According to DFT-r2SCAN, intermetallic SrIr4Zn8 (I4/mmm, tetragonal) has a DOS at the Fermi level (SOC included) of 0.40 per eV per atom.
According to r²SCAN+rVV10, BaZrSeS2 (P4/mmm, tetragonal) has a density-of-states mass of conduction electrons of 0.79 m0, a conduction-band effective DOS at 300 K of 1.8e+19 per cm³, a gap to the next-higher conduction band of 0.00 eV, a valence-band hole effective mass of 0.83 m0, a valence-band density-of-states effective mass of 1.6 m0 and an effective density of states in the valence band at 300 K of 5.3e+19 per cm³.